r2SCAN+rVV10 run on Ta2MoAs [P4/nmm] finished: net spin moment = 0.0 Bohr magnetons per atom
r2SCAN+rVV10 run on AlY4N3 [P63/mmc] finished: volume = 17 A^3/atom
DFT-HSE06 run on Na3Er4Pd24AuO32 [Im-3] (remark: 4f levels left out) finished: computed electronic band gap = 0.5 eV
DFT-r2SCAN run on IrSiS [P21/c] finished: hole effective mass in the heaviest direction = 1.09 m₀, energy separation between the highest and second-highest valence bands at the VBM k-point = 0.00 eV, minimum splitting between the top two valence bands near the VBM = 0.00 eV, magnitude of the exchange splitting of the valence band edge = 0.00 eV
DFT-HSE06 run on Cd3TeSe2 [Fdd2] finished: computed electronic band gap = 1.4 eV
derived from a search for surface states (r2SCAN) run on ilmenite-type MgGeO3 [R-3] finished: bulk bandgap retention at the surface with a semilocal functional = 95 %
r2SCAN-L run on Ni4Zr7As8 [Pm] finished: density ρ = 7.02 g cm⁻³, density of states at the Fermi level = 0.48 per eV per atom
DFT-r2SCAN run on Hf2BO8P [I-4] finished: net spin moment = 0.0 Bohr magnetons per atom
DFT-HSE06 run on Sn3In2Cd3O12 [P21/m] finished: computed electronic band gap = 2.3 eV
r2SCAN+U+rVV10 run on V2Mn13O30 [R-3] finished: density ρ = 4.00 g cm⁻³, signed distance to the hull of all other phases (positive above) = 99 meV per atom
r2SCAN+U run on CuIn11W12O48 [Cm] finished: density ρ = 8.24 g cm⁻³, signed distance to the hull of all other phases (positive above) = 23 meV per atom
DFT-r2SCAN run on (0001)-oriented hexagonal close-packed zinc surface finished: work function = 4.1 eV; vs measured: work function = 4.26 eV ((0001) face, photoelectric)
DFT-r2SCAN run on Sn3ZnZr5 [Cmcm] finished: bulk modulus K = 106 GPa
DFT-r2SCAN run on Ca2SnO4 [Pbam], (101) surface finished: r2SCAN-calculated energy of nondissociative adsorption of H2 = -0.15 eV
r2SCAN+rVV10 run on (1 1 1)-oriented AgSrSF surface [P4/nmm] finished: γ_surf = 0.9 J/m^2
DFT-r2SCAN run on HfScLaSrO6 [Pc], interstitial H (H_{i}) finished: E_bind (single H interstitial) = -2.72 eV, partial atomic volume of a single added H atom = 3.3 Å³, net cell magnetic moment change ΔM for one added H atom = 1 μB
DFT-HSE06 run on Mg9W12O2H2S24Br16 [P3] finished: computed minimum direct energy gap = 1.66 eV
DFT-r2SCAN run on Al4PdF15 [C2] finished: volume = 11 A^3/atom
r2SCAN+rVV10 run on Bi7Y8Te9 [Pmm2], interstitial H (H_{i}) finished: E_bind (single H interstitial) = -0.73 eV, partial atomic volume of a single added H atom = 5.4 Å³, net cell magnetic moment change ΔM for one added H atom = 0.00 μB
DFT-r2SCAN run on Zn2SnSiN4 [Pc] finished: density ρ = 5.88 g cm⁻³, signed distance to the hull of all other phases (positive above) = 12 meV per atom, cohesive energy = 4.27 eV per atom
r2SCAN+rVV10 run on BiK3Te3 [P213], interstitial H (H_{i}) finished: E_bind (single H interstitial) = -0.91 eV, partial atomic volume of a single added H atom = 7.8 Å³, net cell magnetic moment change ΔM for one added H atom = 1 μB
r2SCAN+rVV10 run on NbTlK3O3F3 [Amm2] finished: volume = 17 A^3/atom
DFT-r2SCAN run on CoVAs [F-43m] finished: bulk modulus K = 160 GPa
DFT-r2SCAN run on Al4NiFe4Mn [R3m] finished: maximum magnetic moment on an individual atom = 3.22 μB, spontaneous magnetization = 0.00 T, unsigned degree of spin polarisation at EF = 0.00 %, ferromagnetic stabilization energy relative to the lowest competing magnetic order = -31.3 meV per magnetic atom